Formula & Space group & System & Method & Remark & Theoretical band gap Eg [eV] & experimental value \\
\hline
monoclinic NaAg₅As₂S₈ & Pm, No. 6 & - & PBEsol & - & 0.45 & - \\
HfO2 & P42/nmc & (100) surface, 3.6 Å film & WC & doubtful: the cells may differ in a second way, such as a distortion that only some of them made, so their differences needn't come from the stated change & 3.91 & bulk HfO2 (monoclinic, P21/c): band gap 5.7 eV \\
orthorhombic In₂Te & Cmcm, No. 63 & - & HSE06 & - & 0.00 & - \\
Ba3Ga2Si4 & C2/m & (110) surface, 7.9 Å film & r²SCAN+SOC & - & 0.00 & - \\
orthorhombic TiPtSi₂ & Pmn2₁, No. 31 & (100) facet, 10.0 Å thick film & r2SCAN & - & 0.00 & - \\
Ti2In3 & P4/m & (100) surface, 10.1 Å film & HSEsol & - & 0.00 & - \\
tetragonal Hf₃In₄ & P4/mbm, No. 127 & (110) facet, 14.3 Å thick film & HSE06 & - & 0.00 & - \\
AgCdInSe3 & Cm & - & HSE06 & - & 0.74 & - \\
YIr₄Ga₆ & - & (001) surface slab, slab thickness of about 9 Å, surface indexed in the ordered cell & sX-LDA & - & 0.00 & - \\
Hf5C4N & Immm & (010) surface, 4.6 Å film & HSE06 & - & 0.00 & - \\
tetragonal SrRh₂As₂ & I4/mmm, No. 139 & (101) facet, 15.2 Å thick film & HISS & - & 0.00 & - \\
rhombohedral Nb₆Ru₇ & R3̄m, No. 166 & - & HISS & - & 0.00 & - \\
tetragonal BaZn₂AlGe & I4mm, No. 107 & (100) facet, 6.7 Å thick film & HSE06 & - & 0.00 & - \\
InSn & Pmmn & - & r²SCAN+SOC & doubtful: it relaxed to a cell whose proportions differ from the given one's by over 8% & 0.00 & InSn (phase not stated): band gap 0 eV (a metal, no gap) \\
hexagonal Nb₂CN & P6̄m2, No. 187 & (112̄0) facet, 7.5 Å thick film & r2SCAN & - & 0.00 & - \\
IrB & Pnma & (010) surface, 7.6 Å film & LDA & - & 0.00 & - \\